Simulation summary

* amorphous In-Ga-Zn oxide (In:Ga:Zn = 3:1:2), In atom (bonded to 6 O; 3.87 Å from the defect) at an O vacancy holding one H (charge -1; as H on metal; the missing O was bonded to 1 In and 2 Zn; nearest metals Zn at 1.8 Å, In at 1.9 Å, Zn at 1.9 Å, In at 3.1 Å and Ga at 3.5 Å): r2SCAN (remark: such values missed their lab check, which had only other elements; a learned potential made the glass; it may ionize in a larger cell; metals trap two of the electrons, and in HSE06 such forms are almost never as stable as charge +1) indium-115 quadrupolar coupling C_Q -109 MHz, quadrupolar asymmetry parameter ηQ 0.80
* amorphous In-Ga-Zn oxide (In:Ga:Zn = 1:1:4), In atom (bonded to 5 O; to 6 O without the defect; 2.44 Å from the defect) at an O vacancy holding one H (charge +1; as H on metal; the missing O was bonded to 1 In and 3 Zn; nearest metals Zn at 1.8 Å, Zn at 1.8 Å, Zn at 2.0 Å, In at 2.4 Å and Ga at 3.6 Å): LAK on r²SCAN geometries (remark: such values missed their lab check, which had only other elements; a learned potential made the glass) indium-115 quadrupolar coupling C_Q -217 MHz
* a-InZnO (In:Zn = 2:1), In atom (bonded to 5 O at 2.01 to 2.30 Å), quenched sample no. 4, free of defects: r²SCAN with semicore states (remark: such values missed their lab check, which had only other elements; a learned potential made the glass) indium-115 quadrupolar coupling C_Q -320 MHz
* a-InZnO (In:Zn = 5:1), In atom (bonded to 5 O; 3.36 Å from the defect) at an O vacancy with one H 2.8 Å away (charge -1; as H on metal; the missing O was bonded to 3 In; the metals nearest to the vacant site are In at 1.5 Å, In at 1.9 Å, In at 2.3 Å, In at 2.8 Å and In at 3.4 Å): r2SCAN (remark: such values missed their lab check, which had only other elements; a learned potential made the glass; metals trap two of the electrons, and in HSE06 such forms are almost never as stable as charge +1; the sign means little, as η is near 1) indium-115 quadrupolar coupling C_Q 102 MHz, quadrupolar asymmetry parameter ηQ 0.95
* a-In2O3, In atom (bonded to 5 O; to 6 O without the defect; 2.88 Å from the defect) at interstitial H (charge -1; as H on metal; nearest metals In at 1.9 Å, In at 2.1 Å, In at 2.9 Å, In at 3.3 Å and In at 3.4 Å): LAK on r²SCAN geometries (remark: such values missed their lab check, which had only other elements; a learned potential made the glass; usually not the lowest form at this charge) indium-115 quadrupolar coupling C_Q -180 MHz
* amorphous InGaZnO_x (In/Ga/Zn molar ratio 1/1/2), In atom (bonded to 5 O; to 6 O without the defect; 2.36 Å from the defect) at an O vacancy (charge +2; the missing O was bonded to 2 In and 2 Zn; nearest metals Zn at 2.3 Å, In at 2.3 Å, In at 2.4 Å, Zn at 2.9 Å and Zn at 3.2 Å): HSE06 on r²SCAN geometries (remark: such values missed their lab check, which had only other elements; a learned potential made the glass; includes a lasting rearrangement of the glass) indium-115 quadrupolar coupling C_Q 226 MHz
* amorphous In-Ga-Zn oxide (In:Ga:Zn = 3:2:1), In atom (bonded to 5 O; 3.59 Å from the defect) at interstitial H (charge +1; as a hydroxyl; nearest metals Zn at 2.3 Å, In at 2.4 Å, In at 2.6 Å, In at 2.7 Å and In at 3.5 Å): LAK on r²SCAN geometries (remark: such values missed their lab check, which had only other elements; a learned potential made the glass) indium-115 quadrupolar coupling C_Q 154 MHz
* a-InGaO (In:Ga = 2:1), In atom (bonded to 5 O; 3.85 Å from the defect) at an O vacancy (charge +2; the missing O was bonded to 1 In and 2 Ga; nearest metals Ga at 2.6 Å, In at 2.7 Å, In at 2.9 Å, Ga at 2.9 Å and Ga at 3.5 Å): r2SCAN (remark: such values missed their lab check, which had only other elements; a learned potential made the glass; includes a lasting rearrangement of the glass) indium-115 quadrupolar coupling C_Q 113 MHz, quadrupolar asymmetry parameter ηQ 0.67